Relaxed structures from a DFT study of K on Zr's site in HfZrO4 (P21)

They can include metastable forms and reference structures, such as a clean host or a free molecule. Learned potentials proposed many of the starting structures, and made any amorphous part.

A periodic cell (Hf32KO128Zr31, charge +3), relaxed in r2SCAN:
192
Lattice="10.1016 -10.1551 -0.0009 -10.1016 -10.1551 0.0009 -10.097 0 -10.5312" pbc="T T T"
Hf -9.007 -15.081 -10.476
Hf -13.931 -15.27 -10.364
Hf -3.866 -10.127 -10.353
Hf -13.967 -5.053 -10.353
Hf -8.914 -5.059 -10.356
Hf -13.903 -10.207 -10.308
Hf -8.922 -10.119 -10.34
O -2.858 -11.952 -9.837
O -12.915 -11.946 -9.805
O -7.888 -11.911 -9.807
O -13.048 -6.923 -9.848
O -2.814 -6.874 -9.775
O -7.875 -6.803 -9.772
O -7.809 -1.569 -9.729
O -0.252 -8.986 -9.454
O -10.257 -16.402 -9.362
O -10.28 -13.865 -9.351
O -5.23 -13.936 -9.335
O -10.303 -8.853 -9.313
O -5.2 -8.847 -9.293
O -10.266 -3.802 -9.307
O -5.169 -3.847 -9.346
O -0.184 -11.467 -9.182
O -15.393 -8.962 -9.22
O -5.357 -16.545 -9.084
O -15.276 -11.501 -9.099
O -10.247 -11.384 -9.107
O -5.223 -11.389 -9.107
O -5.189 -6.356 -9.075
O -10.312 -6.33 -9.147
O -17.983 -10.537 -8.838
O -7.912 -14.52 -8.716
O -12.92 -14.542 -8.622
O -2.888 -14.526 -8.621
O -13.004 -9.442 -8.573
O -7.914 -9.376 -8.617
O -2.872 -9.432 -8.585
O -7.902 -4.283 -8.624
K -8.472 -18.087 -8.383
Zr -3.84 -12.637 -8.06
Zr -8.927 -7.588 -8.056
Zr -13.905 -12.766 -8.022
Zr -8.887 -12.688 -8.047
Zr -13.977 -7.606 -8.018
Zr -3.811 -7.611 -8.026
Zr -8.941 -2.509 -7.99
Zr -11.216 -15.257 -7.877
Zr -1.124 -10.111 -7.766
Zr -6.222 -15.074 -7.717
Zr -11.261 -10.144 -7.721
Zr -6.227 -10.106 -7.724
Zr -6.238 -5.075 -7.726
Zr -11.278 -5.04 -7.728
Zr -16.162 -10.309 -7.594
O -12.242 -11.974 -7.186
O -2.115 -11.983 -7.203
O -7.204 -11.914 -7.183
O -12.29 -6.871 -7.197
O -7.226 -6.873 -7.126
O -1.9 -6.887 -7.144
O -7.115 -1.974 -7.138
O -7.396 -16.693 -6.869
O -8.839 -16.418 -6.689
O -9.951 -14.06 -6.687
O -4.826 -13.918 -6.66
O -9.914 -8.887 -6.665
O -9.901 -3.795 -6.651
O -4.868 -3.827 -6.659
O -14.93 -8.887 -6.593
O -4.882 -8.851 -6.633
O 0.099 -8.903 -6.557
O -4.975 -16.496 -6.471
O -4.841 -11.383 -6.454
O 0.233 -11.42 -6.48
O -4.806 -6.351 -6.451
O -9.903 -6.335 -6.482
O -14.909 -11.45 -6.424
O -9.881 -11.461 -6.449
O 2.799 -9.345 -6.166
O -2.191 -14.484 -5.962
O -7.267 -14.28 -6.007
O -12.29 -9.407 -5.959
O -2.282 -9.426 -5.971
O -2.228 -4.31 -5.999
O -7.26 -9.375 -5.936
O -7.235 -4.385 -5.926
Hf -11.308 -7.595 -5.466
Hf -11.283 -12.725 -5.45
Hf -1.186 -12.667 -5.433
Hf -6.204 -12.62 -5.413
Hf -1.254 -7.781 -5.378
Hf -6.219 -7.588 -5.417
Hf -6.242 -2.588 -5.38
Hf -6.228 -17.767 -5.345
Hf -3.884 -15.219 -5.1
Hf -13.95 -10.132 -5.058
Hf -8.928 -10.15 -5.092
Hf -3.932 -10.134 -5.059
Hf 1.149 -10.094 -5.116
Hf -8.939 -5.06 -5.085
Hf -3.849 -5.066 -5.102
Hf -8.831 -15.156 -5.041
O -2.888 -17.041 -4.588
O -2.863 -11.937 -4.567
O 2.216 -11.896 -4.572
O -2.903 -6.894 -4.577
O -7.86 -11.879 -4.497
O -2.815 -1.768 -4.542
O -7.884 -6.841 -4.422
O 2.314 -6.769 -4.396
O -5.25 -13.939 -4.081
O -0.188 -13.93 -4.064
O -10.324 -8.852 -4.08
O -0.167 -3.773 -4.053
O -5.277 -8.865 -4.018
O -0.19 -8.878 -3.981
O 4.841 -8.874 -4.04
O -0.176 -6.328 -4.021
O -5.218 -3.805 -4.03
O -0.261 -16.469 -3.936
O -10.273 -11.396 -3.857
O -0.181 -11.385 -3.886
O 4.883 -11.409 -3.853
O -5.204 -16.481 -3.826
O -5.241 -11.394 -3.812
O -5.293 -6.336 -3.815
O -2.917 -14.51 -3.368
O 2.179 -14.463 -3.364
O 2.207 -9.363 -3.418
O -2.918 -19.573 -3.343
O -7.896 -14.436 -3.333
O -7.971 -9.404 -3.296
O -2.876 -9.407 -3.349
O -2.872 -4.369 -3.344
Zr -9.074 -7.592 -2.885
Zr -3.868 -17.738 -2.763
Zr -8.929 -12.655 -2.794
Zr -3.85 -12.67 -2.818
Zr 1.204 -12.629 -2.823
Zr -3.859 -7.584 -2.82
Zr 1.188 -7.577 -2.788
Zr -3.86 -2.502 -2.795
Zr -6.239 -15.235 -2.454
Zr -1.207 -15.174 -2.49
Zr -11.361 -10.166 -2.495
Zr 3.874 -10.114 -2.453
Zr -1.167 -5.065 -2.49
Zr -6.198 -4.951 -2.459
Zr -6.291 -10.146 -2.429
Zr -1.171 -10.12 -2.444
O -2.195 -16.999 -1.899
O -2.153 -11.96 -1.929
O 2.891 -11.913 -1.921
O -2.131 -6.916 -1.943
O -2.165 -1.84 -1.909
O -7.264 -11.91 -1.783
O 2.873 -6.851 -1.836
O -7.389 -6.804 -1.625
O -9.983 -8.86 -1.464
O -4.87 -13.949 -1.412
O 0.161 -13.898 -1.424
O -4.84 -8.898 -1.374
O 0.188 -8.851 -1.366
O 5.221 -8.85 -1.383
O -4.842 -3.772 -1.387
O 0.175 -3.795 -1.398
O 0.172 -16.439 -1.345
O -4.867 -16.484 -1.159
O -9.955 -11.439 -1.234
O -4.825 -11.422 -1.183
O 0.21 -11.38 -1.205
O 5.254 -11.388 -1.196
O -4.862 -6.32 -1.222
O 0.203 -6.321 -1.223
O 2.831 -14.351 -0.782
O -2.201 -14.447 -0.712
O -2.188 -9.422 -0.671
O 2.846 -9.374 -0.697
O 7.862 -9.399 -0.741
O -2.198 -4.37 -0.694
O 2.835 -4.241 -0.685
O -7.287 -9.322 -0.622
Hf -1.143 -17.716 -0.17
O 2.354 -16.855 -0.177
Hf -6.077 -12.733 -0.19
Hf -1.159 -12.631 -0.186
Hf 3.874 -12.637 -0.161
Hf -1.179 -7.593 -0.164
Hf -5.96 -7.718 -0.14
Hf 3.878 -7.603 -0.124
Hf -1.198 -2.565 -0.146
Hf -9.095 -10.121 -0.03

A periodic cell (Hf32KO128Zr31, charge -2, atomic moments summing to 0.9 μB), relaxed in r2SCAN:
192
Lattice="10.1016 -10.1551 -0.0009 -10.1016 -10.1551 0.0009 -10.097 0 -10.5312" pbc="T T T"
Hf -8.929 -15.232 -10.359
Hf -8.929 -10.131 -10.357
Hf -3.864 -10.139 -10.354
Hf -13.962 -5.064 -10.36
Hf -13.951 -15.251 -10.347
Hf -19.046 -10.167 -10.327
Hf -13.99 -10.148 -10.349
Hf -8.914 -5.063 -10.347
O -7.745 -16.819 -9.97
O -2.895 -6.933 -9.858
O -7.961 -1.979 -9.915
O -2.849 -11.955 -9.846
O -12.948 -11.949 -9.829
O -7.889 -11.913 -9.833
O -12.928 -6.864 -9.818
O -7.901 -6.887 -9.838
O -5.228 -13.922 -9.352
O -0.278 -8.97 -9.384
O -10.434 -16.373 -9.307
O -10.266 -13.883 -9.316
O -15.366 -8.864 -9.306
O -10.3 -8.86 -9.317
O -5.261 -8.881 -9.332
O -10.297 -3.818 -9.325
O -5.232 -3.816 -9.332
O -5.146 -16.437 -9.127
O -0.206 -11.463 -9.131
O -15.332 -11.435 -9.131
O -10.285 -11.377 -9.134
O -5.225 -11.408 -9.119
O -10.274 -6.338 -9.116
O -5.235 -6.346 -9.12
O -12.98 -14.54 -8.605
O -7.925 -14.469 -8.612
O -2.882 -14.495 -8.606
O -18.035 -9.879 -8.617
O -2.913 -9.476 -8.596
O -13.005 -9.442 -8.603
O -7.953 -9.443 -8.6
O -7.948 -4.414 -8.584
Zr -13.954 -12.704 -8.059
Zr -8.933 -12.647 -8.069
Zr -3.835 -12.645 -8.068
Zr -13.99 -7.61 -8.053
Zr -8.911 -7.595 -8.058
Zr -3.855 -7.626 -8.061
Zr -8.893 -2.511 -8.079
K -8.783 -17.754 -7.957
Zr -6.202 -15.111 -7.794
Zr -11.235 -15.263 -7.743
Zr -16.335 -10.183 -7.701
Zr -11.286 -10.122 -7.729
Zr -6.238 -10.143 -7.735
Zr -1.136 -10.101 -7.726
Zr -11.279 -5.06 -7.739
Zr -6.223 -5.071 -7.726
O -6.714 -17.048 -7.166
O -12.257 -11.962 -7.194
O -7.197 -11.989 -7.189
O -2.143 -11.972 -7.182
O -12.268 -6.903 -7.181
O -7.198 -6.915 -7.191
O -2.162 -6.924 -7.204
O -7.148 -1.929 -7.191
O -9.901 -13.921 -6.672
O -4.848 -13.939 -6.675
O -9.917 -8.864 -6.664
O -4.903 -8.878 -6.669
O -9.913 -3.809 -6.675
O -4.863 -3.815 -6.666
O -14.922 -8.896 -6.605
O 0.231 -11.451 -6.478
O -9.906 -11.395 -6.472
O -4.859 -11.414 -6.458
O 0.071 -8.976 -6.477
O -9.907 -6.336 -6.471
O -4.846 -6.345 -6.46
O -4.806 -16.514 -6.442
O -14.939 -11.44 -6.449
O 0.029 -6.219 -6.308
O -7.245 -14.493 -5.981
O -2.194 -14.485 -5.96
O -12.28 -9.415 -5.953
O -7.261 -9.415 -5.959
O -2.291 -9.39 -5.981
O 2.849 -9.404 -5.956
O -2.222 -4.286 -5.977
O -7.233 -4.368 -5.944
Hf -11.273 -12.69 -5.449
Hf -6.23 -12.69 -5.434
Hf -1.161 -12.679 -5.448
Hf -11.266 -7.603 -5.432
Hf -6.223 -7.606 -5.433
Hf -1.17 -7.622 -5.421
Hf -6.221 -2.551 -5.423
Hf -6.194 -17.824 -5.325
Hf -8.941 -15.204 -5.088
Hf -3.852 -15.21 -5.066
Hf -13.959 -10.161 -5.092
Hf -8.932 -10.145 -5.09
Hf -3.894 -10.15 -5.091
Hf 1.134 -10.123 -5.095
Hf -8.93 -5.07 -5.105
Hf -3.862 -5.07 -5.1
O -2.849 -17.02 -4.558
O -7.91 -11.961 -4.575
O -2.854 -11.96 -4.568
O 2.202 -11.959 -4.569
O -7.917 -6.88 -4.588
O 2.192 -6.879 -4.62
O -2.836 -1.795 -4.558
O -2.847 -6.858 -4.549
O -5.241 -13.96 -4.07
O -0.194 -13.947 -4.071
O -10.289 -8.868 -4.065
O -5.257 -8.874 -4.057
O -5.234 -3.807 -4.059
O -0.201 -3.79 -4.059
O -0.224 -8.861 -3.976
O 4.889 -8.909 -4.014
O -0.189 -16.488 -3.884
O -10.28 -11.41 -3.861
O -5.248 -11.422 -3.85
O -0.186 -11.404 -3.869
O 4.876 -11.424 -3.853
O -5.231 -6.336 -3.874
O -5.214 -16.513 -3.837
O -0.148 -6.332 -3.786
O 2.155 -14.522 -3.353
O 2.173 -9.419 -3.357
O -2.87 -19.589 -3.35
O -7.934 -14.514 -3.331
O -2.889 -14.52 -3.338
O -7.949 -9.465 -3.337
O -2.905 -9.45 -3.332
O -2.885 -4.369 -3.334
Zr -3.828 -17.765 -2.756
Zr -8.919 -12.671 -2.792
Zr -3.869 -12.667 -2.793
Zr 1.186 -12.676 -2.808
Zr -8.908 -7.598 -2.799
Zr -3.871 -7.596 -2.8
Zr 1.18 -7.601 -2.773
Zr -3.854 -2.527 -2.793
Zr -6.226 -15.221 -2.463
Zr -1.162 -15.216 -2.461
Zr 3.87 -10.137 -2.458
Zr -6.234 -5.06 -2.467
Zr -1.174 -5.063 -2.456
Zr -11.275 -10.132 -2.447
Zr -6.239 -10.132 -2.444
Zr -1.19 -10.129 -2.449
O -7.152 -6.934 -2.002
O -2.137 -17.038 -1.911
O -7.198 -11.988 -1.931
O -2.16 -11.979 -1.925
O 2.888 -11.952 -1.934
O -2.156 -6.91 -1.913
O 2.908 -6.911 -1.938
O -2.149 -1.836 -1.92
O -4.86 -13.958 -1.408
O 0.166 -13.94 -1.412
O -9.924 -8.862 -1.409
O -4.849 -8.887 -1.397
O 0.191 -8.872 -1.374
O 5.23 -8.872 -1.392
O -4.856 -3.794 -1.404
O 0.201 -3.8 -1.398
O 0.255 -16.486 -1.269
O -4.849 -16.492 -1.195
O -9.909 -11.416 -1.205
O -4.855 -11.416 -1.194
O 0.198 -11.407 -1.201
O 5.246 -11.408 -1.198
O -4.839 -6.324 -1.206
O 0.199 -6.335 -1.168
O 2.832 -14.409 -0.754
O -2.199 -14.481 -0.697
O -7.266 -9.386 -0.69
O -2.201 -9.414 -0.683
O 2.846 -9.399 -0.702
O 7.87 -9.412 -0.733
O 2.882 -4.384 -0.695
O -2.179 -4.338 -0.69
Hf -6.221 -12.715 -0.171
Hf -1.17 -12.682 -0.166
Hf 3.866 -12.671 -0.187
Hf -6.22 -7.588 -0.177
Hf -1.173 -7.601 -0.155
Hf 3.885 -7.604 -0.163
Hf -1.158 -2.533 -0.158
Hf -1.123 -17.75 -0.133

A periodic cell (Hf32KO128Zr31, atomic moments summing to 0.9 μB), relaxed in r2SCAN with forces of up to 0.34 eV/Å left:
192
Lattice="10.1016 -10.1551 -0.0009 -10.1016 -10.1551 0.0009 -10.097 0 -10.5312" pbc="T T T"
Hf -9.067 -15.091 -10.383
Hf -13.957 -10.198 -10.369
Hf -8.927 -10.146 -10.358
Hf -3.864 -10.145 -10.358
Hf -13.959 -15.258 -10.337
Hf -19.065 -10.177 -10.307
Hf -13.92 -5.082 -10.348
Hf -8.911 -5.074 -10.339
O -7.912 -16.932 -10.032
O -7.944 -1.958 -9.888
O -12.955 -11.965 -9.823
O -7.907 -11.956 -9.837
O -2.839 -11.943 -9.842
O -12.885 -6.885 -9.819
O -7.9 -6.901 -9.832
O -2.872 -6.924 -9.842
O -15.278 -8.866 -9.352
O -10.385 -16.369 -9.281
O -10.324 -13.852 -9.311
O -5.249 -13.922 -9.335
O -10.292 -8.871 -9.319
O -5.265 -8.89 -9.334
O -0.255 -8.95 -9.345
O -10.284 -3.818 -9.318
O -5.238 -3.822 -9.325
O -6.891 -16.927 -9.066
O -0.186 -11.454 -9.124
O -15.321 -11.44 -9.131
O -10.278 -11.382 -9.137
O -5.229 -11.415 -9.131
O -5.232 -6.358 -9.102
O -10.27 -6.345 -9.097
O -4.871 -16.318 -8.873
O -17.953 -9.76 -8.687
O -12.997 -14.547 -8.593
O -7.978 -14.54 -8.631
O -2.842 -14.442 -8.632
O -12.965 -9.477 -8.617
O -7.956 -9.465 -8.602
O -2.919 -9.481 -8.6
O -7.946 -4.42 -8.573
Zr -8.931 -12.665 -8.055
Zr -3.82 -12.631 -8.074
Zr -8.909 -7.606 -8.054
Zr -3.865 -7.638 -8.05
Zr -8.894 -2.532 -8.065
Zr -13.958 -12.721 -8.041
Zr -13.898 -7.702 -8.014
Zr -6.175 -15.048 -7.787
K -8.715 -17.736 -7.745
Zr -11.265 -15.275 -7.723
Zr -16.321 -10.205 -7.716
Zr -6.237 -10.154 -7.742
Zr -11.251 -10.147 -7.724
Zr -1.145 -10.105 -7.723
Zr -6.227 -5.088 -7.716
Zr -11.274 -5.05 -7.727
O -12.259 -11.96 -7.185
O -7.18 -12.033 -7.211
O -2.144 -11.965 -7.172
O -7.208 -6.923 -7.174
O -2.177 -6.926 -7.192
O -7.161 -1.891 -7.174
O -12.317 -6.845 -7.133
O -9.922 -13.928 -6.672
O -4.811 -13.949 -6.671
O -9.925 -8.87 -6.653
O -4.916 -8.888 -6.677
O -9.922 -3.821 -6.663
O -4.88 -3.82 -6.655
O -14.957 -8.875 -6.603
O 0.233 -11.461 -6.477
O -9.894 -11.408 -6.476
O -4.866 -11.424 -6.465
O 0.055 -8.987 -6.468
O -9.916 -6.349 -6.46
O -5.273 -16.503 -6.395
O -14.933 -11.444 -6.437
O -4.863 -6.355 -6.429
O -0.01 -6.213 -6.281
O -7.275 -14.494 -6.03
O -2.219 -14.503 -5.954
O -12.308 -9.39 -5.983
O -7.269 -9.433 -5.967
O -2.305 -9.382 -5.989
O 2.814 -9.328 -6.028
O -2.249 -4.281 -5.967
O -7.252 -4.355 -5.938
Hf -11.279 -12.699 -5.446
Hf -6.228 -12.705 -5.436
Hf -1.174 -12.699 -5.447
Hf -11.268 -7.608 -5.417
Hf -6.231 -7.632 -5.425
Hf -1.188 -7.634 -5.406
Hf -6.216 -2.561 -5.41
Hf -6.18 -17.902 -5.219
Hf -3.909 -15.283 -5.102
Hf -8.954 -15.197 -5.084
Hf -13.929 -10.194 -5.074
Hf -8.935 -10.153 -5.087
Hf -3.888 -10.169 -5.106
Hf 1.132 -10.128 -5.102
Hf -8.932 -5.082 -5.098
Hf -3.879 -5.077 -5.08
O 2.202 -6.857 -4.717
O -2.894 -17.067 -4.584
O -7.897 -11.96 -4.576
O -2.848 -11.964 -4.562
O 2.215 -11.94 -4.558
O -7.921 -6.886 -4.567
O -2.855 -6.857 -4.535
O -2.837 -1.806 -4.546
O -5.259 -14.011 -4.091
O -0.195 -13.953 -4.061
O -10.297 -8.873 -4.055
O -5.257 -8.914 -4.075
O -0.215 -3.796 -4.051
O 4.915 -8.951 -3.984
O -0.21 -8.87 -3.972
O -5.25 -3.828 -4.041
O -0.215 -16.497 -3.878
O -5.24 -11.477 -3.871
O -10.278 -11.417 -3.865
O -0.184 -11.408 -3.88
O -5.197 -16.558 -3.775
O 4.881 -11.451 -3.843
O -5.237 -6.367 -3.822
O -0.134 -6.341 -3.772
O -2.914 -14.563 -3.368
O 2.227 -9.381 -3.408
O -2.852 -19.607 -3.345
O -7.937 -14.53 -3.341
O 2.148 -14.533 -3.33
O -7.954 -9.469 -3.345
O -2.895 -9.444 -3.347
O -2.89 -4.381 -3.321
Zr -8.93 -12.69 -2.793
Zr -3.865 -12.715 -2.806
Zr 1.185 -12.674 -2.828
Zr -8.941 -7.607 -2.808
Zr -3.843 -7.617 -2.809
Zr 1.179 -7.608 -2.772
Zr -3.858 -2.553 -2.773
Zr -3.806 -17.788 -2.72
Zr -6.23 -15.237 -2.457
Zr -1.194 -15.214 -2.473
Zr -6.254 -10.219 -2.518
Zr -1.182 -10.13 -2.463
Zr -1.17 -5.071 -2.451
Zr 3.872 -10.172 -2.441
Zr -11.269 -10.149 -2.435
Zr -6.249 -5.085 -2.439
O -7.185 -6.963 -1.965
O -2.116 -17.039 -1.912
O -7.193 -12.041 -1.948
O -2.172 -11.984 -1.934
O 2.882 -11.985 -1.922
O -2.159 -6.912 -1.908
O 2.906 -6.928 -1.949
O -2.15 -1.843 -1.912
O -4.861 -13.984 -1.41
O 0.15 -13.921 -1.402
O -9.91 -8.87 -1.386
O -4.866 -8.94 -1.444
O 0.209 -8.878 -1.386
O 5.23 -8.899 -1.387
O -4.865 -3.836 -1.383
O 0.206 -3.809 -1.393
O -4.849 -16.518 -1.165
O 0.271 -16.475 -1.242
O -9.905 -11.428 -1.204
O -4.854 -11.446 -1.208
O 0.191 -11.404 -1.214
O 5.244 -11.439 -1.193
O 0.204 -6.342 -1.161
O -4.868 -6.386 -1.12
O -2.204 -14.479 -0.705
O 2.818 -14.482 -0.702
O -7.262 -9.467 -0.748
O -2.192 -9.428 -0.698
O 2.847 -9.426 -0.708
O 7.875 -9.401 -0.73
O 2.881 -4.4 -0.687
O -2.168 -4.34 -0.688
Hf -6.18 -7.805 -0.309
Hf -6.222 -12.729 -0.169
Hf -1.197 -12.65 -0.182
Hf 3.862 -12.69 -0.179
Hf -1.149 -7.61 -0.154
Hf 3.882 -7.62 -0.158
Hf -1.155 -2.543 -0.153
Hf -1.112 -17.755 -0.109

A periodic cell (Hf32KO128Zr31, charge +2, atomic moments summing to 0.9 μB), relaxed in r2SCAN:
192
Lattice="10.1016 -10.1551 -0.0009 -10.1016 -10.1551 0.0009 -10.097 0 -10.5312" pbc="T T T"
Hf -9.009 -15.078 -10.473
Hf -13.945 -15.255 -10.36
Hf -19.111 -10.195 -10.449
Hf -13.915 -10.207 -10.311
Hf -8.921 -10.121 -10.332
Hf -3.862 -10.129 -10.345
Hf -13.96 -5.052 -10.344
Hf -8.91 -5.06 -10.347
O -7.909 -1.861 -9.888
O -2.868 -11.96 -9.844
O -12.926 -11.947 -9.801
O -7.894 -11.924 -9.808
O -13.045 -6.922 -9.845
O -2.812 -6.871 -9.777
O -7.887 -6.836 -9.781
O -10.275 -16.386 -9.363
O -0.255 -8.995 -9.443
O -10.281 -13.861 -9.346
O -5.229 -13.938 -9.33
O -10.303 -8.855 -9.303
O -5.198 -8.847 -9.285
O -10.271 -3.805 -9.311
O -5.187 -3.834 -9.334
O -0.232 -11.474 -9.17
O -15.375 -8.956 -9.226
O -5.357 -16.546 -9.075
O -15.305 -11.482 -9.108
O -10.251 -11.385 -9.104
O -5.225 -11.389 -9.106
O -5.192 -6.351 -9.075
O -10.314 -6.333 -9.144
O -7.913 -14.529 -8.708
O -12.938 -14.525 -8.614
O -2.882 -14.525 -8.614
O -18.13 -10.285 -8.593
O -12.998 -9.444 -8.571
O -7.922 -9.392 -8.602
O -2.869 -9.434 -8.579
O -7.926 -4.351 -8.59
K -8.518 -17.979 -8.405
Zr -3.83 -12.634 -8.058
Zr -8.921 -7.585 -8.054
Zr -13.939 -12.732 -8.021
Zr -8.886 -12.69 -8.042
Zr -13.973 -7.611 -8.005
Zr -3.804 -7.608 -8.029
Zr -8.899 -2.466 -8.045
Zr -11.239 -15.239 -7.872
Zr -1.098 -10.092 -7.758
Zr -6.214 -15.071 -7.708
Zr -11.263 -10.144 -7.716
Zr -6.222 -10.103 -7.718
Zr -6.237 -5.071 -7.715
Zr -11.255 -5.025 -7.724
Zr -16.253 -10.285 -7.63
O -12.25 -11.978 -7.183
O -2.121 -11.972 -7.195
O -7.198 -11.92 -7.187
O -12.28 -6.87 -7.194
O -7.1 -1.998 -7.153
O -7.214 -6.89 -7.126
O -1.9 -6.885 -7.145
O -7.378 -16.69 -6.845
O -8.816 -16.397 -6.665
O -9.951 -14.054 -6.684
O -4.82 -13.912 -6.654
O -9.914 -8.883 -6.655
O -9.884 -3.776 -6.653
O -14.954 -8.878 -6.604
O -4.873 -8.849 -6.629
O -4.852 -3.819 -6.646
O -4.958 -16.487 -6.465
O -4.84 -11.379 -6.454
O 0.233 -11.404 -6.48
O 0.112 -8.873 -6.537
O -9.893 -6.328 -6.481
O -9.886 -11.456 -6.448
O -14.934 -11.433 -6.43
O -4.803 -6.348 -6.445
O 2.817 -9.333 -6.074
O -2.18 -14.481 -5.96
O -7.26 -14.277 -5.999
O -12.298 -9.4 -5.96
O -2.268 -9.42 -5.963
O -2.213 -4.328 -5.988
O -7.252 -9.381 -5.93
O -7.212 -4.394 -5.907
Hf -11.302 -7.59 -5.465
Hf -11.285 -12.723 -5.447
Hf -1.17 -12.659 -5.442
Hf -6.201 -12.615 -5.41
Hf -1.245 -7.769 -5.37
Hf -6.216 -7.588 -5.409
Hf -6.228 -2.575 -5.379
Hf -6.214 -17.763 -5.333
Hf -3.872 -15.216 -5.096
Hf -13.961 -10.136 -5.067
Hf -8.927 -10.147 -5.088
Hf -3.918 -10.138 -5.059
Hf 1.149 -10.087 -5.111
Hf -3.849 -5.061 -5.097
Hf -8.932 -5.049 -5.088
Hf -8.824 -15.146 -5.023
O -2.878 -17.041 -4.585
O -2.856 -11.94 -4.561
O 2.218 -11.9 -4.575
O -2.903 -6.893 -4.573
O -2.83 -1.785 -4.554
O -7.873 -11.883 -4.519
O -7.881 -6.843 -4.42
O 2.321 -6.764 -4.377
O -5.244 -13.941 -4.079
O -0.183 -13.925 -4.06
O -10.323 -8.85 -4.067
O -5.265 -8.863 -4.016
O -0.193 -8.872 -3.967
O 4.852 -8.876 -4.029
O -0.173 -6.323 -4.02
O -5.216 -3.798 -4.022
O -0.168 -3.768 -4.048
O -0.253 -16.466 -3.937
O -10.278 -11.389 -3.855
O -0.18 -11.383 -3.88
O -5.187 -16.487 -3.82
O -5.233 -11.394 -3.82
O 4.884 -11.407 -3.846
O -5.287 -6.332 -3.809
O -2.91 -14.512 -3.362
O 2.18 -14.461 -3.355
O 2.192 -9.376 -3.382
O -2.904 -19.591 -3.341
O -7.89 -14.432 -3.323
O -7.96 -9.402 -3.299
O -2.873 -9.409 -3.341
O -2.87 -4.369 -3.339
Zr -9.075 -7.599 -2.872
Zr -3.85 -17.753 -2.756
Zr -3.857 -12.673 -2.807
Zr -8.931 -12.644 -2.787
Zr 1.205 -12.625 -2.823
Zr -3.852 -7.582 -2.816
Zr 1.193 -7.576 -2.779
Zr -3.85 -2.496 -2.788
Zr -6.228 -15.241 -2.451
Zr -1.201 -15.176 -2.487
Zr -11.328 -10.15 -2.463
Zr -1.163 -5.061 -2.484
Zr -6.196 -4.948 -2.456
Zr -6.278 -10.146 -2.43
Zr -1.168 -10.119 -2.435
Zr 3.875 -10.115 -2.446
O -2.172 -17.014 -1.906
O -2.155 -11.959 -1.921
O -7.224 -11.935 -1.866
O 2.898 -11.924 -1.92
O -2.124 -6.917 -1.94
O -2.153 -1.834 -1.909
O 2.891 -6.88 -1.84
O -7.382 -6.82 -1.621
O -4.865 -13.96 -1.413
O 0.162 -13.894 -1.418
O -9.943 -8.869 -1.431
O -4.825 -8.892 -1.373
O 0.192 -8.851 -1.352
O 5.226 -8.856 -1.375
O -4.839 -3.77 -1.383
O 0.181 -3.793 -1.397
O 0.181 -16.434 -1.341
O -4.85 -16.492 -1.157
O -9.936 -11.432 -1.219
O -4.831 -11.42 -1.182
O 0.209 -11.38 -1.199
O 5.256 -11.39 -1.192
O -4.858 -6.318 -1.216
O 0.207 -6.322 -1.222
O 2.837 -14.362 -0.773
O -2.199 -14.45 -0.706
O -2.186 -9.423 -0.664
O 2.859 -9.393 -0.678
O 7.862 -9.39 -0.734
O -2.196 -4.371 -0.695
O 2.857 -4.307 -0.687
O -7.246 -9.367 -0.606
Hf -1.127 -17.731 -0.163
O 2.353 -16.869 -0.176
Hf -6.133 -12.725 -0.179
Hf -1.167 -12.63 -0.18
Hf 3.878 -12.64 -0.157
Hf -1.176 -7.593 -0.155
Hf -5.954 -7.72 -0.136
Hf 3.884 -7.603 -0.124
Hf -1.186 -2.557 -0.145
